r²SCAN gives Cr₃RhB₃ (Cmcm, #63) a Vzz(Rh) of 6.99 ×10²¹ V/m² and a Rh quadrupolar asymmetry parameter ηQ of 0.66. r²SCAN+rVV10 gives Ag3InCl7 (Cm) a Vzz(In) of 8.55 ×10²¹ V/m², an In quadrupolar asymmetry parameter ηQ of 0.17, an unsigned quadrupole coupling constant (QCC) of In of 160 MHz and a highest NQR transition frequency for In of 26.5 MHz. r²SCAN predicts that BaCu₂Sn (R-3m, #166) has a calculated VBM–CBM gap of 0.0 eV. r²SCAN predicts that La₂PdPt₃Al₂ (P3m1, #156) has a cell volume per atom of 21 Å³ per atom.